Simulation summary

B3LYP-D4/C-PCM gives the transition state in the aqueous cleavage of the Sn-O bond of Sn(OH)3-OSn(OH)3 (a cluster model of SnO2) by water (no further explicit waters, etchant at 1 mol/L, hydrolysis; at this point: Sn-O breaks) an interatomic distance r(Sn-O) for the bond to the departing group of 3.110 Å and an imag. freq. (abs. value) of 72 1/cm.

LDA predicts that tetragonal P42/nmc HfO<sub>2</sub> with Ti substituting 12.5% of the cations (clamped to the polar phase's (111) plane at 0% biaxial strain, in its own lowest orientation, one quasi-random Hf28Ti4O64 cell) (remark: not checked against measurements; the tetragonal cell is distorted, and is tetragonal only on average) has a tr(ε<sub>∞</sub>)/3 of 5.35.